DFT results

SnSiC2 in Pmm2 by rev-vdW-DF2 → density of states within about 0.2 eV of the Fermi energy 0.340 states/eV per atom, average Fermi velocity 6.531 10⁵ m/s